First-principles data

α-cristobalite SiO2(101) with 4.9 Si-H per nm², etch step (*O)3SiH + HF(g) → (*O)2SiHF + *OH (HF breaking the Si-O back bond), 1.63 nm² cell
functional: r²SCAN+rVV10
vacuum-aligned HOMO level of the starting slab: -8.13 eV
vacuum-referenced lowest unoccupied eigenvalue of the slab prior to the step: -0.74 eV
change in surface-normal dipole per cell at the TS vs. the pre-reaction surface (outward positive): -0.17 e Å

β-Si3N4(0001) with 6.0 NH2 and 6.0 NH per nm², etch step (*N)2(*NH)SnF + H2O(g) → (*N)2SnF(OH)···*NH2 (H2O adding across the Sn-N back bond (to *NH); Sn in place of the reacting Si atom), 1.50 nm² cell
functional: r²SCAN+rVV10
vacuum-aligned HOMO level of the starting slab: -4.54 eV
vacuum-referenced lowest unoccupied eigenvalue of the slab prior to the step: -0.92 eV
change in surface-normal dipole per cell at the TS vs. the pre-reaction surface (outward positive): -0.03 e Å

Si(111), with one H on each top Si atom, etch step (*Si)GeHF2 + HF(g) → *SiH + GeHF3(g) (HF breaking the last Ge-Si back bond), 1.15 nm² cell
functional: r²SCAN+rVV10
remark: its k-points omit Γ, so the gap may be too wide
vacuum-aligned HOMO level of the starting slab: -5.51 eV
vacuum-referenced lowest unoccupied eigenvalue of the slab prior to the step: -4.08 eV
vacuum-aligned highest occupied level of the product slab, free of gaseous products: -5.05 eV

bare monoclinic HfO2(-111), reaction AlMe3 → AlMe2* + Me* (dissociative adsorption), 1.31 nm² surface cell
functional: r²SCAN+rVV10
vacuum-referenced highest occupied level of the unreacted slab: -6.86 eV
lowest unoccupied eigenvalue of the slab prior to the step (E_vac = 0): -2.34 eV
out-of-plane dipole moment change per cell from the starting surface to the transition state (outward positive): -0.05 e Å

amorphous Al2O3 with 7.2 OH/nm², inhibitor layer of pivalic acid (bound by tBuCOOH + OH* → C5H9O2* + H2O), 1.11 nm² supercell, coverage of 0.9 molecules/nm²
functional: r²SCAN+rVV10
remark: one patch of a glass that a learned potential made; the slab has a lower form
top of the occupied states of the slab on the absolute (vacuum) energy scale: -6.09 eV
slab CBM vs. vacuum: -1.53 eV

H-passivated Si(001)-2×1, neutral N atom on Si's site, 2.36 nm² surface cell
functional: r²SCAN+rVV10
remark: includes a rearrangement of the surface; its k-points omit Γ, so the gap may be too wide
highest occupied level of the slab (with N in the ninth atomic layer, relative to vacuum): -4.82 eV
lowest unoccupied level of the slab (with N in the ninth atomic layer, relative to vacuum): -3.98 eV

Si0.5Ge0.5(100)-(2×1), with one H on each dimer atom, etch step (*Ge)2(*SiH)Ge(OH) + H2O(g) → (*Ge)(*SiH)Ge(OH)2 + *GeH (H2O breaking the Ge-Ge back bond), 1.22 nm² cell
functional: r²SCAN+rVV10
remark: its k-points omit Γ, so the gap may be too wide; one random arrangement of the alloy
vacuum-aligned HOMO level of the starting slab: -5.19 eV
vacuum-referenced lowest unoccupied eigenvalue of the slab prior to the step: -3.55 eV

AlN(10-10) with all outermost Al and N atoms singly capped by F and H respectively, etch step *NH + HBr(g) → Br (on 1 Al) + *NH-H (HBr splitting its H-Br bond), 0.93 nm² supercell
functional: r²SCAN+rVV10
vacuum-aligned HOMO level of the starting slab: -8.55 eV
vacuum-referenced lowest unoccupied eigenvalue of the slab prior to the step: -3.28 eV
change in surface-normal dipole per cell at the TS vs. the pre-reaction surface (outward positive): -0.10 e Å